Crystal, System, Functional, Remark, "Si 2p3/2 core ionization energy (relative to the vacuum level of the surface with no adsorbate, calibrated using one experimental peak) [eV]"
"hydroxylated monoclinic HfO2(001), with 7.6 bridging OH per nm²", "Si atom (bonded to 4 Cl, and to O of the surface) of intact adsorbed SiCl4, coverage 0.95 per nm²", HSE06 ΔSCF on r2SCAN+rVV10 geometries, "its lab check passed, but had no case like this", 108.75